Within ωB97X-D3(BJ), gaseous In(tBu)2 (name: bis(tert-butyl)indium) is found to have a distance from the indium centre to a ligand carbon atom of 2.230 angstrom and an angle subtended at In by two C atoms of 118 deg. gaseous InMe2(NEt2)⁺ (doublet, cation of: (diethylamido)dimethylindium) was studied in ωB97X-D3(BJ), where its distance from the indium centre to a ligand carbon atom equals 2.104 angstrom, its internuclear separation R(In–N) equals 2.261 angstrom, its angle subtended at In by two C atoms equals 152 deg and its C–In–N angle equals 104 deg. Within PBE0-D3(BJ), gaseous In(nBu)Cl2 is found to have an In-C bond length (central atom to ligand) of 2.146 angstrom, an In-Cl bond length (central atom to ligand) of 2.327 angstrom, an intrinsic atomic orbital partial charge on the central indium of 0.96 e and a Bader charge of the central In atom of 1.43 e. the bimolecular gas-phase exchange In(CH$_{3}$)$_{3}$ + Zn(C$_{2}$H$_{5}$)$_{2}$ → In(C$_{2}$H$_{5}$)(CH$_{3}$)$_{2}$ + Zn(C$_{2}$H$_{5}$)(CH$_{3}$) was studied in ωB97X-D3(BJ), where its length of the newly formed In–C bond in the first product equals 2.16 angstrom, its Mayer bond order of the new In-C bond in the first product equals 0.97, its Hirshfeld charge of In in the first product equals 0.59 e, its length of the new zinc–carbon bond in the second reaction product equals 1.94 angstrom, its second-product Mayer bond order for the newly created Zn–C bond equals 1.01 and its q$_{Hirshfeld}$(Zn) in product 2 equals 0.48 e.